First-principles data

## Y3InO [Ama2, no. 40]
r2SCAN+rVV10 results
states at the Fermi level per eV per atom of its element (Y 4d): 0.48
states at the Fermi level per eV per atom of its element (In 5s): 0.011
states at the Fermi level per eV per atom of its element (In 5p): 0.23
states at the Fermi level per eV per atom of its element (O 2p): 0.021

## LaIn2Ge [P4/mmm, no. 123]
r2SCAN results
states at the Fermi level per eV per atom of its element (La 5d): 0.44
states at the Fermi level per eV per atom of its element (La 4f): 0.13
states at the Fermi level per eV per atom of its element (In 5s): 0.066
states at the Fermi level per eV per atom of its element (In 5p): 0.30
states at the Fermi level per eV per atom of its element (Ge 4s): 0.051
states at the Fermi level per eV per atom of its element (Ge 4p): 0.30

## Sr2LaPd [Cmcm]
r2SCAN results
states at the Fermi level per eV per atom of its element (Sr 4d): 0.57
states at the Fermi level per eV per atom of its element (La 5d): 1.26
states at the Fermi level per eV per atom of its element (La 4f): 0.078
states at the Fermi level per eV per atom of its element (Pd 4d): 0.089

## TiVCP [P-6m2, no. 187]
r2SCAN results
states at the Fermi level per eV per atom of its element (Ti 3d): 0.34
states at the Fermi level per eV per atom of its element (V 3d): 0.84
states at the Fermi level per eV per atom of its element (C 2p): 0.036
states at the Fermi level per eV per atom of its element (P 3p): 0.055